{"compound": "gas-phase reaction Al(NiPr2)3 → AlH(NiPr2)2 + iPrN=CMe2", "method": "r2SCAN-D4//PBE0-D3(BJ)", "remark": "not checked against measurements; the saddle lies below the separated products", "ΔH‡_298K for a single step [kJ/mol]": 120.3}
{"compound": "gas-phase reaction Sn(OiPr)4 + H2O → Sn(OH)(OiPr)3 + iPrOH", "method": "ωB97M-V//PBE0-D3(BJ)", "remark": "not checked against measurements; the saddle lies below the separated products; the reactants first form a complex; the barrier from the reactants' complex may be much higher", "H_TS − ΣH(separated reactants) at 298 K, one step [kJ/mol]": -6.2, "one-step free-energy barrier at T = 298 K and p = 1 bar, measured from the isolated reactants [kJ/mol]": 36, "one-step free-energy barrier at T = 500 K and p = 1 bar, measured from the isolated reactants [kJ/mol]": 66, "one-step free-energy barrier at T = 700 K and p = 1 bar, measured from the isolated reactants [kJ/mol]": 95}
{"compound": "gas-phase reaction SeH(SH) → Se + H2S", "method": "ωB97M(2)//PBE0-D3(BJ)", "remark": "not checked against measurements; the saddle lies below the separated products; the products need a change of spin", "ΔH‡_298K for a single step [kJ/mol]": 161.8}
{"compound": "the gas-phase silylation SiHCl3 + SiHCl3 → SiHCl2SiCl3 + HCl", "method": "PW6B95-D3(BJ)//ωB97X-D3(BJ)", "remark": "not checked against measurements", "enthalpy of the singlet transition state relative to the separated reactants at 298 K [kJ/mol]": 261.8}
{"compound": "gas-phase reaction BCl2(OEt) → BHCl2 + MeCHO", "method": "ωB97M-V//PBE0-D3(BJ)", "remark": "not checked against measurements", "ΔH‡_298K for a single step [kJ/mol]": 235.3, "single-step barrier height in Gibbs free energy at 298 K and 1 bar [kJ/mol]": 236, "single-step barrier height in Gibbs free energy at 500 K and 1 bar [kJ/mol]": 236, "single-step barrier height in Gibbs free energy at 700 K and 1 bar [kJ/mol]": 236}
{"compound": "gas-phase reaction Se(NEt2)2 + H2O → Se(NEt2)(OH) + HNEt2", "method": "r2SCAN-D4//PBE0-D3(BJ)", "remark": "not checked against measurements; the barrier from the reactants' complex may be much higher", "H_TS − ΣH(separated reactants) at 298 K, one step [kJ/mol]": 90.1}
{"compound": "gas-phase proton-transfer reaction BBr₃ + HCl → BBr₂Cl + HBr", "method": "PW6B95-D3(BJ)//ωB97X-D3(BJ)", "remark": "the same calculation in ωB97M-V missed its lab check on activation energies", "enthalpy of the singlet transition state relative to the separated reactants at 298 K [kJ/mol]": 79.8}
{"compound": "gas-phase reaction Se(OEt)2 → Se(OH)(OEt) + C2H4", "method": "ωB97M-V//PBE0-D3(BJ)", "remark": "not checked against measurements", "ΔH‡_298K for a single step [kJ/mol]": 248.9, "single-step barrier height in Gibbs free energy at 298 K and 1 bar [kJ/mol]": 246, "single-step barrier height in Gibbs free energy at 500 K and 1 bar [kJ/mol]": 244, "single-step barrier height in Gibbs free energy at 700 K and 1 bar [kJ/mol]": 241}
{"compound": "gas-phase reaction ZnHPh → Zn + C6H6", "method": "CCSD(T)//PBE0-D3(BJ)", "remark": "not checked against measurements; a large T1 diagnostic", "ΔH‡_298K for a single step [kJ/mol]": 333.4}
{"compound": "gas-phase reaction Si(OCH3)3(CH2CH2CH3) + cyclo[OSiH2OSiH2] → Si(OCH3)2(CH2CH2CH3)(OSiH2OSiH2OCH3)", "system": "second reactant: a molecular model of a siloxane ring of two Si; surface modeled: silica", "method": "ωB97M-V//ωB97X-D3(BJ)", "remark": "not checked against measurements", "enthalpy of the singlet transition state relative to the separated reactants at 298 K [kJ/mol]": -8.1}
{"compound": "the gas-phase protolysis Pt(acac)2 + HCOOH → Pt(HCOO)(acac) + Hacac", "system": "Hacac: acetylacetone (enol), acac: acetylacetonate", "method": "PW6B95-D3(BJ)//ωB97X-D3(BJ)", "remark": "the same calculation in ωB97M-V missed its lab check on activation energies; part of the path wasn't followed, so the barrier may be higher", "enthalpy of the singlet transition state relative to the separated reactants at 298 K [kJ/mol]": 44.5}
{"compound": "exchange reaction TiBr₄(g) + SiH₂I₂(g) → TiBr₃I(g) + SiH₂BrI(g)", "method": "PBE0-D3(BJ)//ωB97X-D3(BJ)", "remark": "not checked against measurements", "enthalpy of the singlet transition state relative to the separated reactants at 298 K [kJ/mol]": 86.5}
{"compound": "the gas-phase ligand exchange SiH2Cl2 + AlCl3 → SiHCl3 + AlHCl2", "method": "CCSD(T)//ωB97X-D3(BJ)", "remark": "not checked against measurements", "enthalpy of the singlet transition state relative to the separated reactants at 298 K [kJ/mol]": 71.7}
{"compound": "gas-phase silylation reaction MoCl₄ + SiH₂Cl₂ → Mo(SiHCl₂)Cl₃ + HCl", "method": "r2SCAN-D4//ωB97X-D3(BJ) (ωB97X-V for some structures)", "remark": "not checked against measurements", "298 K activation enthalpy for the triplet channel measured from the separated-reactant asymptote [kJ/mol]": 124.8}
{"compound": "gas-phase reaction CH3C(O)OH + Si(OH)3(Si(OH)3) → SiH(OH)3 + Si(OH)3(OC(O)(CH3))", "system": "second reactant: a molecular model of an oxygen vacancy, which is an Si-Si bond; surface modeled: silica", "method": "PBE0-D3(BJ)//ωB97X-D3(BJ)", "remark": "not checked against measurements", "enthalpy of the singlet transition state relative to the separated reactants at 298 K [kJ/mol]": 98.8}
{"compound": "gas-phase reaction V(OMe)4 + NH3 → V(NH2)(OMe)3 + MeOH", "method": "CCSD(T)//PBE0-D3(BJ)", "remark": "not checked against measurements; the barrier from the reactants' complex may be much higher", "H_TS − ΣH(separated reactants) at 298 K, one step [kJ/mol]": 48.5}